Calculated properties

Crystal & System & Method & Remark & Result \\
\hline
the transition state for diffusion of H into the Ru/Si-terminated CsCl-type RuSi(110) surface & the most weakly bound atom of an adsorbed layer of 9.6 H atoms/nm² (7 per cell), with the others left on the surface, between its most stable site on the surface and that up to 2.15 Å deep & rev-vdW-DF2 & - & largest displacement of a host atom (in the cell, from all its H atoms together) 0.48 Å; strain energy of the host lattice (in the cell, from all its H atoms together) 0.76 eV \\
Cl_ad on RuAl(100) (Al termination) & Cl at 1.4 at./nm², strongest binding site & rev-vdW-DF2 & - & largest displacement of a host atom 0.22 Å; strain energy of the host lattice 0.13 eV \\
subsurface interstitial N under the Al-terminated θ-CuAl2(001) surface & the most weakly bound atom of an adsorbed layer of 5.5 N atoms/nm² (4 per cell), with the others left on the surface, most stable site 2.15 to 4.3 Å deep & rev-vdW-DF2 & - & largest displacement of a host atom (in the cell, from all its N atoms together) 0.86 Å; strain energy of the host lattice (in the cell, from all its N atoms together) 1.25 eV \\
F_ad on the (0001) face of Ru & F at 1.7 at./nm², strongest binding site & rev-vdW-DF2 & - & largest displacement of a host atom 0.03 Å; strain energy of the host lattice 0.02 eV \\
subsurface interstitial C under the Pd(100) surface & 1.6 C atoms/nm², most stable site 2.15 to 4.3 Å deep & rev-vdW-DF2 & - & largest displacement of a host atom 0.14 Å; strain energy of the host lattice 0.24 eV \\
atomic H on the Ni-terminated δ-Ni2Si(100) surface & axes b < a < c, 1.9 H atoms/nm², most stable site & rev-vdW-DF2 & - & largest displacement of a host atom 0.17 Å; strain energy of the host lattice 0.13 eV \\
the transition state for diffusion of O into the Si-terminated NbSi2(10-12) surface & the most weakly bound atom of an adsorbed layer of 4.9 O atoms/nm² (5 per cell), with the others left on the surface, between its most stable site on the surface and that up to 2.15 Å deep & rev-vdW-DF2 & the saddle leads to a state with another adatom moved & largest displacement of a host atom (in the cell, from all its O atoms together) 1.17 Å; strain energy of the host lattice (in the cell, from all its O atoms together) 2.79 eV \\
O at a subsurface interstitial site of the Al/Rh-terminated RhAl(110) surface & most favorable subsurface site in the top 2.15 Å for the most weakly adsorbed atom at a coverage of 5.3 O atoms per nm² (4 per supercell), the rest left on the surface & rev-vdW-DF2 & - & largest displacement of a host atom (in the cell, from all its O atoms together) 0.60 Å; strain energy of the host lattice (in the cell, from all its O atoms together) 1.82 eV \\